{"compound": "the reaction Mo(CH2CHCHCH2)3(g) + 3/2 (CH3)3CNH2(g) → Mo(s) + 3/2 CH3C(CH2)CH3(g) + 3 CH3CHCH2(g) + 3/2 CH3CN(g)", "method": "ωB97M-V with measured sublimation enthalpies", "remark": "this method missed its lab check", "change in enthalpy on reaction, ΔH, at 298 K [eV]": -0.81}
{"compound": "a single Rh adatom at a B step (with a triangular microfacet), with Mg in every second site of its edge, of Rh(111)", "method": "r²SCAN+rVV10", "remark": "this method missed its lab check on barriers; the adatom is metastable, as it's lower once it enters or rearranges the surface; the slab's magnetism may be an artefact; the added element's arrangement is assumed", "hopping activation energy on the upper side of the step, on the terrace [eV]": 0.221, "diffusion barrier for hopping along the lower step edge [eV]": 0.691, "step-edge crossing barrier for a downward hop, referenced to the adatom at the upper edge [eV]": 1.180, "step-edge (Ehrlich–Schwoebel) barrier for interlayer hopping, descent saddle minus terrace saddle [eV]": 0.885, "push-out barrier for step descent, from the upper edge [eV]": 0.365, "Ehrlich-Schwoebel (ES) barrier, exchange mechanism, as descent saddle minus terrace saddle [eV]": 0.070}
{"compound": "α-cristobalite SiO2(101) with 4.9 single silanols per nm²", "system": "C atom (in C9H24HfN3; bonded to 2 H, N and C; one of 3 alike) of the adsorbed product of the step O-H* + Hf(NEtMe)4 → O-Hf(NEtMe)3* + HNEtMe, coverage 0.61 per nm²", "method": "r²SCAN ΔSCF on r²SCAN+rVV10 geometries", "remark": "not checked against measurements; the product may have lower forms", "C 1s core-level shift with respect to C bound to 2 H, N and C in gaseous TEMAH [eV]": -0.01, "initial-state part of the C 1s shift (relative to C bonded to 2 H, N and C in gaseous Hf(NEtMe)4) [eV]": 0.49, "final-state (screening) part of the C 1s shift (relative to C bonded to 2 H, N and C in gaseous Hf(NEtMe)4) [eV]": -0.50}
{"compound": "clean silicon (001) 2×1 surface with SB steps of the rebonded type", "system": "reaction C2H4(g) → C2H4* (addition to dangling bonds; one C atom bonds to each site) at two neighbouring rebonded atoms at a step's foot (bare Si and bare Si), 4.73 nm² simulation cell", "method": "RPBE//r²SCAN+rVV10", "remark": "not checked against measurements; the steps were kept buckled, though a level form with spins is lower in some methods", "reactant adsorption energy (negative if bound) [eV]": -0.22}
{"compound": "unsupported 6-cation-layer HfO2 (010) slab cleaved from the antipolar Pbca phase", "system": "indexing cell 10.0 Å × 5.2 Å × 5.0 Å, H2O uptake of 2 per 50 Å² per side", "method": "LDA on r²SCAN+rVV10 geometries", "remark": "not checked against measurements", "E_rel w.r.t. monoclinic P21/c bulk and H2O(g) at 0 K [meV per cation]": 124.2, "E_rel of the parent crystal (reference: bulk monoclinic P21/c) [meV per cation]": 28.9}
{"compound": "4H-SiC", "space_group": "P63mc", "system": "interstitial Ti, 4H polytype, charge +2, spin 1, about C3v symmetry, nucleus: Si with 4 C at 1.78 to 2.05 Å and 1 Ti at 2.22 Å, 2.22 Å from the atom with the most spin, mean of 3 alike", "method": "r²SCAN on HSE06 geometries", "remark": "the isotropic part lacks core polarization", "²⁹Si isotropic hyperfine coupling constant [MHz]": -2.43, "anisotropic HF interaction constant b for ²⁹Si (defined by A∥ = a + 2b) [MHz]": -3.63}
{"compound": "an extra Sn atom in amorphous WN", "system": "relaxed from the largest voids, mean over sites", "method": "PBEsol on r²SCAN geometries", "remark": "the same calculation in r2SCAN missed its lab check; a learned potential made the glass; other atoms move most in some hops; the glass settled further at some sites; single hops understate the barrier to diffusion", "smallest single-jump activation barrier [eV]": 1.57, "insertion energy at the transition state of the easiest hop, with respect to bulk Sn [eV]": 3.13}
{"compound": "Be-doped rocksalt Zn0.67Mg0.33O with 16.7% of the cation sites substituted", "system": "no applied stress, one SQS realization with cell contents Zn24Mg16Be8O48", "method": "LDA", "remark": "not checked against measurements", "a-axis lattice constant [Å]": 4.165}
{"compound": "GaEt3 adsorbed on amorphous Si3N4 with 4.3 NH2 and 4.3 NH per nm²", "system": "coverage 0.86 per nm², intact", "method": "rev-vdW-DF2//r²SCAN+rVV10", "remark": "not checked against measurements; one small patch, and a learned potential made the glass; the surface is metastable, as it has a lower form", "adsorption energy, negative when adsorption is favourable [eV]": -1.17}
{"compound": "gas-phase DI process e⁻ + PH2(SiH3) → 2e⁻ + PH2⁺ + SiH3", "method": "CCSD(T)//ωB97X-D3(BJ)", "remark": "not checked against measurements", "thermodynamic threshold (T = 0 K) [eV]": 12.77}
{"compound": "isolated Ni atom on a suspended pristine 1T-HfS2 monolayer", "method": "r²SCAN+rVV10", "remark": "not checked against measurements", "energy barrier for passing through the monolayer from the landing site [eV]": 2.61}
{"compound": "step in which adsorbed CH3C and adsorbed O react to give adsorbed CH2C and adsorbed OH on Ru(10-15)", "method": "rev-vdW-DF2", "remark": "this method missed its lab check", "E_TS − E_IS, with the reactants adsorbed separately as the initial state [eV]": 1.12}
{"compound": "RhMgLa", "space_group": "Pnma", "system": "r²SCAN geometry, b < a < c setting", "method": "PBEsol + Boltzmann transport with a constant mean free path", "remark": "not checked against measurements", "transverse Lorentz-force magnetoresistance Δρ/ρ (mean over three axes, B × MFP = 100 T nm) [%]": 3.9, "transverse Lorentz-force magnetoresistance Δρ/ρ (mean over three axes, B × MFP = 1000 T nm) [%]": 63, "longitudinal orbital MR (three-axis average, field × mean free path = 100 T nm) [%]": 1.7, "longitudinal orbital MR (three-axis average, field × mean free path = 1000 T nm) [%]": 28}
{"compound": "splitting of surface-bound C2H4 into 2 surface-bound CH2 fragments on silicon-terminated NiSi2(111)", "method": "rev-vdW-DF2", "remark": "the barrier may be too low, as DFT didn't follow the whole path", "d_TS(C–C) of the breaking bond [Å]": 2.28, "imaginary frequency of the transition state (magnitude, rigid slab) [1/cm]": 153, "Bader charge on the adsorbate in the transition state (net) [e]": -1.48, "ΔZPE‡ (forward) [eV]": -0.08}
{"compound": "amorphous-phase InGaZnO4", "system": "In atom (bonded to 5 O; 3.17 Å from the defect) at an O vacancy holding one H (charge -1; as H on metal; the missing O was bonded to 2 Ga and 1 Zn; nearest metals Ga at 1.9 Å, Zn at 2.1 Å, Ga at 2.7 Å, Ga at 3.1 Å and Zn at 3.4 Å)", "method": "LAK on r²SCAN geometries", "remark": "such values missed their lab check, which had only other elements; a learned potential made the glass; it may ionize in a larger cell; metals trap two of the electrons, and in HSE06 such forms are almost never as stable as charge +1", "¹¹⁵In NMR quadrupolar coupling parameter C_Q [MHz]": 141}
{"compound": "NiScGe", "space_group": "Pnma", "system": "r²SCAN geometry, b < a < c setting", "method": "r²SCAN with spin–orbit coupling + Boltzmann transport with a constant relaxation time", "remark": "the same calculation in r2SCAN missed its lab check on Hall coefficients for a constant mean free path; so anisotropic that a polycrystal's value can lie far from the mean", "normal Hall coefficient at 295 K (low field along a, negative for n-type conduction) [×10⁻¹⁰ m³/C]": 6.20, "ordinary R_H at 295 K (H ∥ b, low-field limit, negative if electron-like) [×10⁻¹⁰ m³/C]": 1.73, "ordinary weak-field Hall coefficient at 295 K with the field along the c axis (negative for electron-like carriers) [×10⁻¹⁰ m³/C]": 2.14, "295 K ordinary Hall coeff. (low field, avg. over directions, − for electrons, + for holes) [×10⁻¹⁰ m³/C]": 3.36}